Formula & Space group & System & Method & Remark & E_f [eV] \\
\hline
Ge2La2Mg & No. 127 & neutral Ge vacancy defect (Vac_Ge), 30-atom cell, from the pure elements & mBEEF & doubtful: it includes the strain energy of another functional's geometry & 2.26 \\